{"formula": "Na₁₄Mn₂O₉", "sg": "P3̄", "xc": "LDA+U", "largest spin moment on one atom [μB]": 4.445}